Simulation summary

When the band of the Ru-O stretch of OH bonded to Ru (one mode per cell) at the reacting site after the step O-Ru(C5H5)* + H2O → O-Ru(OH)* + CpH (earlier: RuCp2 binds at O-H and loses Cp as CpH) on α-cristobalite SiO2(101) with a single-silanol density of 4.9 nm⁻² (cell area 1.6 nm²) is calculated with r2SCAN+rVV10 (remark: not checked against measurements; the product may have lower forms; less sure, as it couples to atoms that were held), the surface-normal component of the infrared intensity per cell is 33 km/mol. When the band of the Ge-B stretch of BH2 bonded to Ge and Si (mixed with the bend of SiH bonded to B and two Si; skeletal bend at SiH bonded to B and two Si; the lower in wavenumber of 2 such; one mode per cell) at the reacting site after the step BH3(g) → BH2* + H* (at the two atoms of one dimer (bare Si and bare Ge)) on otherwise H-passivated Si(001)-(2×1) surface (cell area 2.4 nm²) is calculated with r2SCAN+rVV10 (remark: not checked against measurements; other bonds also changed, which the equation doesn't show; the product may have lower forms), the surface-normal component of the infrared intensity per cell is 0.8 km/mol. We ran DFT (PBEsol) on the band of the Hf-O stretch of OH bonded to two Hf (one mode per cell) at the reacting site before the step O-H* + O-HfCl3* → (O)2HfCl2* + HCl (earlier: HfCl4 binds at O-H and loses Cl as HCl) on HfO2 (amorphous, surface OH: 6.7 nm⁻²) (cell area 1.2 nm²) (remark: not checked against measurements; one small patch, and a learned potential made the glass; less sure, as it couples to atoms that were held) and found that its surface-normal component of the infrared intensity per cell is 3.8 km/mol. We ran DFT (PBEsol) on the band of the N-H stretch of NH bonded to two Si (2 modes per cell) on amorphous Si3N4 with 4.3 F and 4.3 NH per nm² (cell area 1.2 nm²) (remark: not checked against measurements; one small patch, and a learned potential made the glass) and found that its surface-normal component of the infrared intensity per cell is 37 km/mol. We ran r2SCAN+rVV10 on the band of the rock of GeH3 bonded to Ir (mixed with the bend of IrH bonded to 9 Ir; 2 modes per cell) at the reacting site after the step GeH4 → GeH3* + H* on clean Ir(111) surface (cell area 1.0 nm²) (remark: not checked against measurements; the product may have lower forms) and found that its surface-normal component of the infrared intensity per cell is 0.0 km/mol. We ran DFT (PBEsol) on the band of the rock of CH3 bonded to Al and Mo (the lower in wavenumber of 2 such; one mode per cell) at the reacting site after the step AlHMe2 → AlMe2* + H* on clean Mo(110) surface (cell area 1.1 nm²) (remark: not checked against measurements; the product may have lower forms) and found that its surface-normal component of the infrared intensity per cell is 0.0 km/mol.